Calculated properties

| Compound | Symmetry | Case | Functional | Remark | Result |
|---|---|---|---|---|---|
| gas-phase dissociative electron attachment e⁻ + GaHEt → GaEt + H⁻ | - | - | ωB97M-V//ωB97X-D3(BJ) | not checked against measurements | thermochemical threshold energy at 0 K 0.86 eV |
| Si(110), with one H on each top Si atom | - | Mo atom (in ClMoO2; bonded to 2 O and Cl, and to Si of the surface) of the adsorbed product of the step Si-H* + MoO2Cl2 → Si-MoO2Cl* + HCl, coverage 0.80 per nm² | r2SCAN ΔSCF on r2SCAN+rVV10 geometries | not checked against measurements; the product may have lower forms; less sure, as electrons probably drifted into a level that the hole pulls down; less sure for a transition metal in a compound | core-level Mo 3d5/2 binding-energy shift (relative to Mo bonded to 2 O and 2 Cl in gaseous MoO2Cl2) -4.18 eV; final-state (screening) part of the Mo 3d5/2 shift (relative to Mo bonded to 2 O and 2 Cl in gaseous MoO2Cl2) -2.94 eV |
| unsupported 8-cation-layer (011) slab cleaved from ferroelectric o-HfO2 (Pca21) | - | polar axis along c, each face with 1 × (2 N substituted for 3 O) per 37 Å² surface cell | r2SCAN+rVV10 | not checked against measurements | effective coordination number in cation layer 1 (counted from the polarization's positive face) 4.8; effective coordination number in cation layer 2 (counted from the polarization's positive face) 6.4; effective coordination number in cation layer 3 (counted from the polarization's positive face) 6.4; effective coordination number in cation layer 4 (counted from the polarization's positive face) 6.6; effective coordination number in cation layer 5 (counted from the polarization's positive face) 6.6; effective coordination number in cation layer 6 (counted from the polarization's positive face) 6.4 |
| adsorbed BH2Cl on Ni(111) | - | - | rev-vdW-DF2 | - | zero-point energy change on adsorption 0.02 eV; net Bader charge on the adsorbate -0.32 e; work function change on adsorption (one adsorbate per 0.85 nm²) -0.20 eV; highest harmonic wavenumber of the adsorbate 1907 cm-1 |
| OH-terminated α-cristobalite SiO2(101) bearing 4.9 single Si–OH groups per square nanometer | - | O atom (in a molecule with no bond to the surface; bonded to H and C; donating an H bond to O) of intact adsorbed CF3COOH, adsorbate coverage of 0.61 per nm² | r2SCAN+rVV10 | - | bond length O-H 1.01 Å; bond length O-C 1.30 Å; hydrogen-bond length from H to its acceptor (donated to O) 1.59 Å; height above the adsorbate-free surface's top heavy atom 1.3 Å |
| gas-phase ion-pair formation e⁻ + PhCN → Ph⁺ + CN⁻ + e⁻ | - | parent molecule: benzonitrile | PBE0-D3(BJ)//ωB97X-D3(BJ) | not checked against measurements | thermochemical threshold energy at 0 K 10.25 eV |
| Cl_O in amorphous In-Ga-Zn-O (In:Ga:Zn = 1:1:4) | - | site-averaged, Fermi level at the conduction band minimum (n-type limit), ½Cl2 and ½O2 references | HISS | a learned potential made the glass; not checked against measurements; some of its traps are shallow in r2SCAN, and may ionise in a larger cell | formation energy (charge -1) 2.69 eV |
| 2×1 reconstruction of the Si0.5Ge0.5 (100) surface terminated with one chlorine per dimerized atom | - | reaction SiH3Me → SiH2Me* + H* (SiH3Me = methylsilane), 1.22 nm² of surface per supercell | rev-vdW-DF2//r2SCAN+rVV10 | r2SCAN+rVV10 missed its lab check on barriers; one random arrangement of the alloy | activation barrier (from the adsorbed state) 1.64 eV; transition-state energy (relative to the separated reactants) 1.46 eV |
| hydroxylated α-Al2O3(0001) (15.3 bridging OH/nm²) | - | band of the bend of CH bonded to two C and Hf (the 8th highest in wavenumber of 8 such; one mode per cell) at the reacting site after the step O-H* + Hf(MeCp)2Me(OMe) → O-Hf(MeCp)2(OMe)* + CH4, computational cell 1.4 nm² in area | DFT-PBEsol | not checked against measurements; the product may have lower forms | infrared intensity (per cell, field normal to the surface) 11 km/mol |
| copper dialuminide (100) | I4/mcm | outer planes as cut: Al2/Al2/Cu2/Al2 at depths of 0.0/1.1/2.1/3.0 Å, axes: 6.0 × 6.0 × 4.9 Å | r2SCAN+rVV10//rev-vdW-DF2 | not checked against measurements | work function 4.50 eV |
| am-InGaZnO4 | - | O atom (bonded to 1 In, 1 Ga and 1 Zn; 2.84 Å from the defect) at an O vacancy (charge 0; the missing O was bonded to 1 Ga and 2 Zn; nearest metals Zn at 1.6 Å, Ga at 1.7 Å, Zn at 1.8 Å, Zn at 2.7 Å and Zn at 3.3 Å) | DFT-r2SCAN | not checked against measurements; a learned potential made the glass; with the core hole its sign may differ | initial-state O 1s binding-energy shift (relative to its element's mean in the defect-free film) -0.32 eV; initial-state O 1s binding-energy shift (relative to the same atom without the defect) -0.04 eV |
| vacant N site near the interface of SiO2 on both polar faces of GaN | - | interface 1 (SiO2 on Ga-polar GaN(0001)), 1.3 Å into the GaN | HISS | one site in one model; a metastable level in HSE06; the defect moves or rebonds away from this site; includes a wider rearrangement of the stack; its rebonding leaves an atom further out short of a bond; the same calculation in HSE06 missed its lab check | transition level above valence band of GaN (+3/+2) 2.43 eV; transition level above valence band of GaN (+2/+1) 2.13 eV |
| bond scission of adsorbed CHCHO that gives CCHO* and H* on molybdenum (321) | - | - | rev-vdW-DF2 | not checked against measurements | reaction energy (each species adsorbed separately) -0.68 eV |
| Rh3Li | Imm2 | relaxed using the r2SCAN functional, a the shortest axis and b the longest | r2SCAN + SOC + Boltzmann transport with a constant mean free path | the same calculation in r2SCAN missed its lab check; so anisotropic that a polycrystal's value can lie far from the mean | ordinary weak-field Hall coefficient at 295 K (negative if electron-like) (field along a) 0.635 ×10⁻¹⁰ m³/C; ordinary weak-field Hall coefficient at 295 K (negative if electron-like) (field along b) 0.733 ×10⁻¹⁰ m³/C; ordinary weak-field Hall coefficient at 295 K (negative if electron-like) (field along c) 1.34 ×10⁻¹⁰ m³/C; ordinary weak-field Hall coefficient at 295 K (negative if electron-like) (averaged over directions) 0.901 ×10⁻¹⁰ m³/C |
| gaseous 3-hexyne | - | C atom (bonded to 3 H and C; one of 2 alike), isolated gas-phase molecule | HSE06 ΔSCF on r2SCAN+rVV10 geometries | - | core-level C 1s binding energy (from the vacuum level, calibrated to one measured line) 290.61 eV; core-level C 1s binding-energy shift (relative to C bonded to 4 H in gaseous CH4) -0.23 eV |
| gaseous Hf(OEt)2 | - | name: diethoxohafnium | ωB97X-D3(BJ) | - | Hf-O distance (center to ligand) 1.902 Å; O-Hf-O angle 138 degrees |